Crystal, Space group, Method, Result
V2Ni3Ga, Cmmm, r²SCAN, "per-atom electron population of the occupied Ga(4p) states 2.7; gallium 4p band centre (filled states only, Fermi level at zero) -3.88 eV"
InNaP2S6, Fdd2, r²SCAN+rVV10, per-atom electron population of the occupied In(5s) states 0.9; DOS-weighted average of E − E_VBM over occupied In 5s states -5.79 eV; per-atom electron population of the occupied In(5p) states 1.6; per-atom electron population of the occupied P(3p) states 2.9; per-atom electron population of the occupied S(3p) states 4.6; DOS-weighted average of E − E_VBM over occupied S 3p states -2.01 eV
AgCu3Mn4O12, Im-3, r²SCAN+U, "per-atom electron population of the occupied O(2p) states 5.0; oxygen 2p band centre (filled states only, Fermi level at zero) -3.43 eV"
Rb2Au2SnS4, P-1, r²SCAN+rVV10, per-atom electron population of the occupied Sn(5p) states 2.0; per-atom electron population of the occupied S(3p) states 4.8; DOS-weighted average of E − E_VBM over occupied S 3p states -2.31 eV
Ca3ZnO4, Pmn21, r²SCAN, per-atom electron population of the occupied Zn(3d) states 10; DOS-weighted average of E − E_VBM over occupied Zn 3d states -4.50 eV; per-atom electron population of the occupied O(2p) states 5.4; DOS-weighted average of E − E_VBM over occupied O 2p states -1.45 eV
Na5RbI6, C2/m, r²SCAN+rVV10, per-atom electron population of the occupied Rb(4p) states 6.0; DOS-weighted average of E − E_VBM over occupied Rb 4p states -9.41 eV; per-atom electron population of the occupied I(5p) states 5.7; DOS-weighted average of E − E_VBM over occupied I 5p states -0.90 eV
Sn2ZnAu8, C2/m, r²SCAN, "per-atom electron population of the occupied Sn(5p) states 2.7; tin 5p band centre (filled states only, Fermi level at zero) -3.85 eV"
RuMnSrAs2, I-4m2, r²SCAN, "per-atom electron population of the occupied Mn(3d) states 5.7; manganese 3d band centre (filled states only, Fermi level at zero) -2.99 eV; per-atom electron population of the occupied Ru(4d) states 7.5; ruthenium 4d band centre (filled states only, Fermi level at zero) -2.62 eV; per-atom electron population of the occupied As(4s) states 1.7; arsenic 4s band centre (filled states only, Fermi level at zero) -11.75 eV"
Bi2Cd, C2/m, r²SCAN+rVV10, "per-atom electron population of the occupied Cd(4d) states 10; cadmium 4d band centre (filled states only, Fermi level at zero) -9.17 eV; per-atom electron population of the occupied Bi(6s) states 1.9; bismuth 6s band centre (filled states only, Fermi level at zero) -10.95 eV; per-atom electron population of the occupied Bi(6p) states 3.4; bismuth 6p band centre (filled states only, Fermi level at zero) -2.68 eV"
Ca2Mn(AsO4)2·2H2O, P2_1/c, r²SCAN+U, per-atom electron population of the occupied Mn(3d) states 5.2; DOS-weighted average of E − E_VBM over occupied Mn 3d states -2.07 eV; per-atom electron population of the occupied H(1s) states 0.4; DOS-weighted average of E − E_VBM over occupied H 1s states -8.17 eV; per-atom electron population of the occupied As(4s) states 0.5; DOS-weighted average of E − E_VBM over occupied As 4s states -9.37 eV
C6H8N2O, P2_1/c, r²SCAN+rVV10, per-atom electron population of the occupied N(2p) states 3.9; DOS-weighted average of E − E_VBM over occupied N 2p states -4.47 eV
Ru4YP2, P4_2/mnm, r²SCAN, "per-atom electron population of the occupied Y(4d) states 2.2; yttrium 4d band centre (filled states only, Fermi level at zero) -3.08 eV; per-atom electron population of the occupied Ru(4d) states 7.2; ruthenium 4d band centre (filled states only, Fermi level at zero) -3.06 eV; per-atom electron population of the occupied P(3p) states 3.4; phosphorus 3p band centre (filled states only, Fermi level at zero) -5.29 eV"